First-principles data

When Ca8MgCu2 in C2/m, no. 12 is calculated with DFT-r2SCAN, the interband ε2 at 0.5 eV is 104, the interband ε2 at 0.75 eV is 51, the interband ε2 at 1 eV is 29, the interband ε2 at 1.25 eV is 16, the interband ε2 at 1.5 eV is 11 and the interband ε2 at 2 eV is 5.8. When Y2Ni5Zn12 in R-3m is calculated with DFT-r2SCAN, the interband ε2 at 3 eV is 11 and the interband ε2 at 5 eV is 7.4.